Simulation summary

freestanding MgO thin film with (100) surfaces and 7 cation layers derived from the Fm-3m rocksalt structure, dopants in the surface cation layer: 1 Sr for Mg in a bare 3×3 cell of 79 Å² by r²SCAN+rVV10 (remark: this method missed its lab check) → strontium segregation energy relative to the mid-slab position, negative values favorable -2.762 eV per Sr